crystal	method	result
a (11-22) grain boundary in Ru with S for its roomy atom	PET-MAD (a learned potential)	grain boundary segregation energy per defect 0.221 eV; grain boundary excess volume 0.739 Å
gallium hopping along O-Si⁴⁺-O at the -1.2%-strained Si(110)/SiO2 interface (model A, around site 29, Si-O-Si bond angles of 143° and 157°)	PET-MAD (a learned potential)	formation energy with respect to the atom in crystalline silicon 3.61 eV; final-state energy relative to the initial state of the hop -2.97 eV
F diffusion via the O–Si⁴⁺–O path in amorphous SiO2 (q = -1, model E, site 31, ∠Si–O–Si = 120°, 120°)	HSE06 (VASP, on relaxed structures)	final-state energy relative to the initial state of the hop -0.307 eV; diffusion barrier 1.85 eV
oxygen adlayer on a Pb(111) slab at +3% strain with the second metal layer replaced by Tl	PET-MAD (a learned potential)	O adsorption energy at 1/4 ML coverage -2.54 eV; differential E_ad of O (θ from 1/4 to 1/2 ML) -2.67 eV; differential adsorption energy of oxygen on going from 1/2 to 1 monolayer -3.01 eV; wavenumber of the perpendicular mode of adsorbed O at 1/4 ML 168 cm⁻¹
Mo Σ3(110) twist GB with S_Mo (tight site)	PET-MAD (a learned potential, grain ang: 18, relaxed ang: 12)	grain boundary segregation energy per defect -0.823 eV; grain boundary excess volume 0.665 Å
(11-22) GB in Ru with C and O interstitials at sites 1 and 2 respectively	PET-MAD (a learned potential)	grain boundary segregation energy per defect -0.613 eV; grain boundary formation energy -0.293 J m⁻²; grain boundary excess volume 0.578 Å
silicon contacted by amorphous Ti0.50Si0.50 (sample 9) with B in place of Si at site 4 of plane 4 (4 neighboring Si atoms)	HSE06 + spin-orbit coupling	energy change on segregation from the bulk -1.10 eV; electron barrier height shift 0.573 eV
Si jump along O-Si⁴⁺-O around site 18 (Si-O-Si bond angles of 144° and 154°) in Si(001)/SiO2 interface model A strained by +0.7%	PET-MAD (a learned potential)	final-state energy relative to the initial state of the hop 1.17 eV; diffusion barrier 1.82 eV
O adsorbed on monolayer Cu on Ru(0001)	the mean of r²SCAN and BEEF-vdW	O adsorption energy at 1/4 ML coverage -1.93 eV; differential E_ad of O (θ from 1/4 to 1/2 ML) -0.783 eV; differential adsorption energy of oxygen on going from 1/2 to 1 monolayer 0.742 eV; work function at 1/4 ML relative to the clean surface 0.88 eV; wavenumber of the perpendicular mode of adsorbed O at 1/4 ML 407 cm⁻¹; surface–subsurface layer swap energy with adsorbed O 0.17 eV/atom
Si0.5Ge0.5 contacted by amorphous Ti0.50(Si,Ge)0.50 with antimony substituted for germanium at site 9 of the film (adjacent to 4 Ti, 1 Ge and 1 Si, wide sample 6)	r²SCAN (VASP, relaxed, spin orbit: False)	energy change on segregation from the bulk -1.50 eV; electron barrier height shift 0.0124 eV; extra volume due to the impurity atom 5.82 Å^3
silicon contacted by amorphous Ti0.33Si0.67 (sample 3) with S in place of Si at site 1 of plane 1 (4 neighboring Si atoms)	r²SCAN (VASP, relaxed)	energy change on segregation from the bulk -1.06 eV; electron barrier height shift -0.449 eV; extra volume due to the impurity atom 3.24 Å^3
oxygen on Rh(111) at +3.5% strain	PET-MAD (a learned potential)	O adsorption energy at 1/4 ML coverage -3.22 eV; differential E_ad of O (θ from 1/4 to 1/2 ML) -2.63 eV; differential adsorption energy of oxygen on going from 1/2 to 1 monolayer -1.81 eV; wavenumber of the perpendicular mode of adsorbed O at 1/4 ML 471 cm⁻¹